[r²SCAN+D3(BJ)] C26H16 [P-1], pressure: 1.5 GPa: lowest optical phonon at the zone centre (negative if imaginary) = 58.40 cm⁻¹
[LDA] magnesium cobalt nickel boride MgCoNi2B [P4/mmm]: formation energy = -0.25 eV per atom
[r2SCAN] GaIn3N4 [C2/m]: volume = 11.9 Å³ per atom
[optB88-vdW] zirconium molybdenum nitride ZrMoN2 [P4/mmm]: volume = 11.3 Å³ per atom